Calculations on La3RuAl2O9 (No. 123) with DFT-PBEsol (remark: doubtful) yield a largest on-site spin moment of 0.170 μB.